With transition-state theory on r2SCAN+rVV10, we obtain for bis(ethylbenzene)molybdenum adsorbed on amorphous TiO2 with 4.1 OH per nm² (1.46 nm² cell, gas at 10 Pa) (remark: not checked against measurements; an electron probably moves on adsorption; one patch of a glass that a learned potential made; the adsorbed molecule is an ion) a log10 of the equilibrium fractional coverage by the intact molecule, ignoring reactions (250 °C) of -0.1. With transition-state theory on r2SCAN+rVV10, we obtain for MoO2Cl2 adsorbed on a full inhibitor layer of chlorotrimethylsilane (bound by SiMe3Cl + H* → SiC3H9* + HCl; 2.7 per nm²), less one molecule per cell, on a-Al2O3 with an OH site density of 7.2 sites/nm² (A = 1.11 nm², P = 10 Pa) (remark: not checked against measurements; one patch of a glass that a learned potential made; the slab has a lower form; with estimated vibrations) a log10 of the equilibrium fractional coverage by the intact molecule, ignoring reactions (400 °C) of -4.9. With transition-state theory on optB88-vdW//r2SCAN+rVV10, we obtain for tricarbonyl(trimethylenemethane)ruthenium adsorbed on a full inhibitor layer of butylphosphonic acid (bound by BuPO3H2 → PC4H10O3* + ½ H2; 5.4 per nm²), less one molecule per cell, on bare W(110) (1.48 nm² cell, gas at 10 Pa) (remark: not checked against measurements; the reference layer relaxed to a lower form; with estimated vibrations) a log10 of the equilibrium fractional coverage by the intact molecule, ignoring reactions (250 °C) of -8.8. Calculations on H2O adsorbed on a full inhibitor layer of acetic acid (bound by AcOH + NH2* → C2H3O2* + NH3; 4.3 per nm²) on amorphous Si3N4 with 4.3 NH2 and 4.3 NH per nm² (1.16 nm² cell, gas at 10 Pa) with transition-state theory on rev-vdW-DF2//r2SCAN+rVV10 (remark: r2SCAN+rVV10 missed its lab check on layers' densities and losses; one patch of a glass that a learned potential made; the slab has a lower form) yield a log10 of the equilibrium fractional coverage by the intact molecule, ignoring reactions (250 °C) of -6.8. Calculations on (diethylamino)trimethylsilane adsorbed on methylated a-SiO2 (SiOCH model) with 2.8 Si-CH3 and 1.4 OH per nm² (A = 1.45 nm², P = 10 Pa) with transition-state theory on r2SCAN+rVV10 (remark: not checked against measurements; one patch of a glass that a learned potential made; the slab may have a lower form) yield a log10 of the equilibrium fractional coverage by the intact molecule, ignoring reactions (250 °C) of -7.0. Calculations on tetrakis(dimethylamido)hafnium adsorbed on a full inhibitor layer of bis(dimethylamino)dimethylsilane (bound by SiMe2(NMe2)2 → SiC4H12N* + C2H6N*; 1.1 per nm²), less one molecule per cell, on bare (100) face of TiN (A = 1.78 nm², P = 10 Pa) with transition-state theory on r2SCAN+rVV10 (remark: not checked against measurements; with estimated vibrations) yield a log10 of the equilibrium fractional coverage by the intact molecule, ignoring reactions (250 °C) of 0.0. With transition-state theory on rev-vdW-DF2//r2SCAN+rVV10, we obtain for HfI4 adsorbed on a full inhibitor layer of trimethoxy(propyl)silane (bound by Si(nPr)(OMe)3 + H* → SiC5H13O2* + CH4O; 2.5 per nm²) on a-HfO2 with an OH site density of 6.7 sites/nm² (A = 1.19 nm², P = 10 Pa) (remark: not checked against measurements; one patch of a glass that a learned potential made; with estimated vibrations) a log10 of the equilibrium fractional coverage by the intact molecule, ignoring reactions (250 °C) of -10.3. Calculations on HfI4 adsorbed on a full inhibitor layer of butylphosphonic acid (bound by BuPO3H2 → PC4H10O3* + ½ H2; 5.7 per nm²) on bare Ru(0001) surface (A = 1.57 nm², P = 10 Pa) with transition-state theory on rev-vdW-DF2//r2SCAN+rVV10 (remark: not checked against measurements; the reference layer relaxed to a lower form; with estimated vibrations) yield a log10 of the equilibrium fractional coverage by the intact molecule, ignoring reactions (250 °C) of -9.1. With transition-state theory on r2SCAN+rVV10, we obtain for MoCl5 adsorbed on a full inhibitor layer of ethanol (bound by EtOH → C2H5O* + ½ H2; 5.9 per nm²) on bare Mo(110) surface (A = 1.54 nm², P = 10 Pa) (remark: not checked against measurements; the adsorbed precursor is ionized, so this holds only at about one per cell; with estimated vibrations) a log10 of the equilibrium fractional coverage by the intact molecule, ignoring reactions (400 °C) of 0.0. Calculations on H2O adsorbed on a full inhibitor layer of acetylacetone (enol) (bound by Hacac + OH* → C5H7O2* + H2O; 2.8 per nm²) on wurtzite CoO(0001) with 5.7 bridging OH per nm² (a model of cobalt's native oxide) (1.40 nm² cell, gas at 10 Pa) with transition-state theory on optB88-vdW//r2SCAN+rVV10 (remark: r2SCAN+rVV10 missed its lab check on layers' densities and losses; includes a rearrangement of the surface; this method nearly closes the oxide's gap) yield a log10 of the equilibrium fractional coverage by the intact molecule, ignoring reactions (250 °C) of -2.5. Calculations on SiH3Cl adsorbed on Si(100)-(2×1), with one H on each dimer atom (1.18 nm² cell, gas at 10 Pa) with transition-state theory on HSE06-D3(BJ)//r2SCAN+rVV10 (remark: not checked against measurements) yield a log10 of the equilibrium fractional coverage by the intact molecule, ignoring reactions (250 °C) of -8.2.